Computed values

monoclinic La₂AuGe [P2₁/m]
functional: DFT (r2SCAN)
La-5d N(E_F) per eV per La atom: 0.97
La-4f N(E_F) per eV per La atom: 0.089
Au-5d N(E_F) per eV per Au atom: 0.064
Ge-4s N(E_F) per eV per Ge atom: 0.015
Ge-4p N(E_F) per eV per Ge atom: 0.26

orthorhombic Ta₆Mo₅Sn [Immm]
functional: DFT (r2SCAN)
Ta-5d N(E_F) per eV per Ta atom: 0.47
Mo-4d N(E_F) per eV per Mo atom: 0.50
Sn-5s N(E_F) per eV per Sn atom: 0.050
Sn-5p N(E_F) per eV per Sn atom: 0.26

hexagonal Zr₄C₂BiP [P6̄m2]
functional: DFT (r2SCAN)
Zr-4d N(E_F) per eV per Zr atom: 0.62
C-2p N(E_F) per eV per C atom: 0.10
Bi-6s N(E_F) per eV per Bi atom: 0.055
Bi-6p N(E_F) per eV per Bi atom: 0.61
P-3p N(E_F) per eV per P atom: 0.14

orthorhombic Y₇Rh₂₀B₁₄ [Fmmm]
functional: DFT (r2SCAN)
Y-4d N(E_F) per eV per Y atom: 0.37
Rh-4d N(E_F) per eV per Rh atom: 0.38
B-2p N(E_F) per eV per B atom: 0.20

hexagonal Hf₄AuPN₂ [P6̄m2]
functional: DFT (r2SCAN)
Hf-5d N(E_F) per eV per Hf atom: 0.39
Au-5d N(E_F) per eV per Au atom: 0.088
P-3p N(E_F) per eV per P atom: 0.071
N-2p N(E_F) per eV per N atom: 0.071

monoclinic Au₃Sn₂Bi₂ [C2/m]
functional: r2SCAN+rVV10
Au-5d N(E_F) per eV per Au atom: 0.089
Sn-5s N(E_F) per eV per Sn atom: 0.064
Sn-5p N(E_F) per eV per Sn atom: 0.42
Bi-6s N(E_F) per eV per Bi atom: 0.024
Bi-6p N(E_F) per eV per Bi atom: 0.57

orthorhombic La₃Mg₄Pt₄ [Immm]
functional: DFT (r2SCAN)
La-5d N(E_F) per eV per La atom: 0.92
La-4f N(E_F) per eV per La atom: 0.10
Pt-5d N(E_F) per eV per Pt atom: 0.13

cubic MgPdPtAl [F4̄3m]
functional: DFT (r2SCAN)
Pd-4d N(E_F) per eV per Pd atom: 0.26
Pt-5d N(E_F) per eV per Pt atom: 0.29
Al-3p N(E_F) per eV per Al atom: 0.46